Compound & Space group & Case & Method & Remark & Pair interaction energy (negative = attractive) [eV] \\
\hline
Rb2K4Tl2SeCl7 & P1 & far pair & PBEsol & - & -1.681 \\
Ag9PdCu6 & C2/m, no. 12 & dopants far apart & PBEsol & - & 0.004 \\
Cd5CuZnSTe6 & P1, no. 1 & dopants far apart & PET-MAD-S 1.6 (machine-learned potential) & - & 0.158 \\
Mg3Zn18S9P2Te10 & Cm, no. 8 & near pair & r²SCAN+D3(BJ)+SOC & doubtful: it includes the strain energy of another functional's geometry & 0.164 \\
Pt3BSi8P6 & P1, no. 1 & middle one of the dopant pairs & BEEF-vdW & doubtful: it includes the strain energy of another functional's geometry & 0.179 \\
Cu4Zn2Si2TeSe7 & Cc & middle pair & vdW-DF2 & doubtful: it includes the strain energy of another functional's geometry & -0.052 \\
Mg4Ag4Zn7Ga & C2/m, no. 12 & near pair & r²SCAN+SOC & doubtful: it includes the strain energy of another functional's geometry & 0.029 \\
ZrIn7S8 & Cm, no. 8 & dopants far apart & HSE06 & doubtful: it includes the strain energy of another functional's geometry & -1.725 \\
Ga13Pb2Al10N25 & P1 & close pair & PET-OMat-S (machine-learned potential) & - & 0.638 \\
Ga6AlCN6 & C2221, no. 20 & dopants far apart & r2SCAN & doubtful & -0.044 \\
Ir13AuRh2 & Pmma, no. 51 & middle one of the dopant pairs & r2SCAN & doubtful & -0.024 \\
Sc3Hf9Al22Ga2 & P1 & middle pair & r2SCAN & doubtful: the reference from which the result counts may be unsound & -0.011 \\
SrMo8C9 & Cc, no. 9 & middle one of the dopant pairs & PET-MAD-S 1.6 (machine-learned potential) & doubtful: the cell, or its vacuum, may be too small for this result & 0.978 \\
Mg7BiTe8 & Cm, no. 8 & near pair & LDA & doubtful: it includes the strain energy of another functional's geometry & -1.413 \\
Co5IrPd6 & Cm, no. 8 & dopants far apart & r²SCAN+rVV10 & doubtful: it includes the strain energy of another functional's geometry & 0.221 \\
Ni10Ag2ZnSb3 & Pmm2 & far pair & BEEF-vdW & doubtful: it includes the strain energy of another functional's geometry & -0.584 \\
V4O9N & P1, no. 1 & middle one of the dopant pairs & LDA & doubtful: it includes the strain energy of another functional's geometry & -4.062 \\
Ag8PdZnAl2 & Cm, no. 8 & near pair & LDA & doubtful: it includes the strain energy of another functional's geometry & -0.007 \\
MnIr5Sn6 & P321, no. 150 & dopants far apart & LDA & doubtful: it includes the strain energy of another functional's geometry & -0.176 \\
Ta4GeS7 & Cm, no. 8 & near pair & rev-vdW-DF2 & doubtful: it includes the strain energy of another functional's geometry & -1.072 \\
ZrRu17 & C2/m, no. 12 & middle one of the dopant pairs & PET-OMAD-S (machine-learned potential) & - & -0.221 \\
YSc6InSiN7 & P-1, no. 2 & middle one of the dopant pairs & r²SCAN+D3(BJ)-ATM & doubtful: it includes the strain energy of another functional's geometry & -0.660 \\
Mg25Mn2Se27 & R3m, no. 160 & dopants far apart & MACE-MPA-0 (machine-learned potential) & - & -0.022 \\
Mg7AgSi4 & Cm, no. 8 & dopants far apart & LDA & doubtful: it includes the strain energy of another functional's geometry & 0.091 \\
MnMo5Ru2C4N4 & P-3m1, no. 164 & dopants far apart & r²SCAN+SOC & doubtful: the cells may differ in a second way, such as a distortion that only some of them made, so their differences needn't come from the stated change & 0.212 \\
Y3Ta6ON11 & Amm2, no. 38 & near pair & HISS & doubtful: it includes the strain energy of another functional's geometry & 0.133 \\
BiSb11Te12 & C2/m, no. 12 & dopants far apart & MS-B86bl & doubtful: it includes the strain energy of another functional's geometry & 0.001 \\
Zr4IrPt7Ag4 & C2, no. 5 & dopants far apart & r2SCAN & doubtful & 0.037 \\
Mg2Cd2Zn4AsTe7 & Cm, no. 8 & dopants far apart & GAM & doubtful: it includes the strain energy of another functional's geometry & -0.029 \\
Hf2Pt8AlNi5 & C2/m, no. 12 & near pair & r2SCAN & doubtful: the cells may differ in a second way, such as a distortion that only some of them made, so their differences needn't come from the stated change & 0.227 \\
Mo3ScCo8 & P-1, no. 2 & middle one of the dopant pairs & HSE12s & doubtful: it includes the strain energy of another functional's geometry & -22.66 \\
Mg19Sn2In3 & P1, no. 1 & middle one of the dopant pairs & LDA & doubtful: it includes the strain energy of another functional's geometry & 0.005 \\